DFT results

Calculations on the (001) ZnSnO₂ surface (space group P1̄) (d_slab = 13.3 Å) with HSE06 yield an ionization potential of 5.8 eV.